Computed values

Within HSE06, the Zr_Ba defect (next to 4 Al and 8 Ga) in orthorhombic Ba2Ga3Al (Fmmm) (1 in 8) is found to have a substitution energy E_sub of 1.55 eV. Within LDA, the (10-11) surface of Fe2Co3 (R-3m) (4.2 Å film) (remark: not the ground state) is found to have an electronic DOS in a window of about ±0.2 eV centered on the Fermi energy of 1.164 states/eV per atom, a near-E_F spin polarization of -61.91 % and a maximum site-projected spin moment of 2.869 μB.